Compound & Space group & Case & Functional & Calculated smallest direct gap [eV] & measured \\
\hline
Mg$_{2}$SrF$_{6}$ & P$\bar{3}$1m, #162 & (11$\bar{2}$0) surface, 10.5 Å film & DFT (PBEsol) & 6.143 & - \\
VTlCs$_{2}$Se$_{4}$ & I$\bar{4}$2m, #121 & (001) surface, 11.5 Å film & HSE06 hybrid DFT & 1.667 & - \\
Pb$_{4}$S$_{3}$Se & Pmmn, #59 & (100) surface, 10.5 Å film & MGGAC & 0.314 & - \\
SrAg2Te2 & I4/mmm & - & DFT (PBEsol) & 0.438 & - \\
GaAuBrI$_{3}$ & P1, #1 & atomically thin sheet, 1 layer & DFT-LDA & 2.256 & - \\
PbScIO$_{6}$ & P312, #149 & (11$\bar{2}$0) surface, 8.1 Å film & HSEsol & 3.320 & - \\
Al$_{2}$Ga$_{3}$As$_{3}$Sb$_{2}$ & Cm, #8 & - & HSE06 hybrid DFT & 1.384 & - \\
InAl3As3Sb & Cm & (010) surface, 4.2 Å film & r2SCAN+D3(BJ) & 2.247 & - \\
AgYBaSe$_{3}$ & Cmcm, #63 & - & HSE06 hybrid DFT & 2.392 & - \\
rutile MgF$_{2}$ & P4$_{2}$/mnm, #136 & (001) surface, 13.8 Å film & DFT (PBEsol) & 6.120 & bulk MgF2 (P42/mnm): band gap = 12.2 eV \\
AlIn$_{4}$P$_{2}$Sb$_{3}$ & Cm, #8 & (010) surface, 6.5 Å film & HISS & 1.206 & - \\
CdZn4S3Se2 & I-4m2 & (100) surface, 5.9 Å film & HSE06 hybrid DFT & 2.628 & - \\